First-principles data

LuFe2CoC (P4/mmm), on the lattice of ScFe2CoC by r²SCAN+rVV10 → DOS within ~0.2 eV of EF 0.930 states/eV per atom, spin polarization near the Fermi level -37.50 %, largest local spin magnetic moment μ_spin 2.049 μ_B
NaAg3ZrSe2S2 (Cmm2) by r²SCAN+SOC → atomic volume 26.5 Å³ per atom
TiTa4Mo (F-43m) by DFT-PBEsol → atomic volume 17.9 Å³ per atom
NiCu3Ru5 (Imm2), ε_biax = +1% in the (001) plane by DFT-r2SCAN → lattice constant a 3.695 Å, lattice parameter b 8.052 Å, lattice constant c 7.738 Å, mass density 10.88 g cm⁻³, mean nearest-neighbour distance 2.556 Å, shortest Ru–neighbor distance in the first coordination shell 2.557 Å
YIn4 (P21/m) by DFT-PBEsol → B0 59 GPa
HfTaNb4B8 (C2/m), +0.75% biaxial strain in the (001) plane by DFT-PBEsol → atomic volume 10.5 Å³ per atom
Hg3Ag (Pmm2), lattice fixed to that of Au3Ag by DFT (LDA) (remark: doubtful) → ⟨vF⟩ 12.64 10⁵ m/s
Mg2Ti2Ir2InAl (P-4m2), biaxially strained by +1% in the (001) plane, cell otherwise fixed by MVS → strong optical absorption onset E_onset at 10 μm⁻¹ 1.593 eV, reflectance at 589 nm 58.31 %, RI at 589 nm 5.715, absorption index k at 589 nm 3.121, RI at 193 nm 1.521, absorption index k at 193 nm 2.139
LaAuZn2Si (Imm2), -2.4% [100] uniaxial strain by DFT-PBEsol → DOS within ~0.2 eV of EF 0.349 states/eV per atom, elastic strain energy 3.124 meV/atom, longitudinal stress in uniaxial tension (+) or compression (−) -2.402 GPa
RbLi2SbCl6 (R-3) by DFT-PBEsol → atomic volume 28.6 Å³ per atom
TiTe3 (P4/mmm), ε_biax = -1% in the (110) plane by DFT-r2SCAN → calculated bandgap 0.00 eV
CaPb2 (R-3m) by DFT-r2SCAN → atomic volume 34.0 Å³ per atom